First-principles data

## α-cristobalite SiO2(101) slab bearing 4.9 single silanols (≡Si-OH) per square nanometer of surface, band of the O-H stretch of OH bonded to Si (one mode per cell) at the reacting site before the step O-MoOCl3* + H → O-MoOCl2* + HCl (earlier: MoOCl4 binds at O-H and loses Cl as HCl), 1.6 nm² supercell
r2SCAN+rVV10 results
remark: not checked against measurements
out-of-plane IR intensity per cell: 9.8 km/mol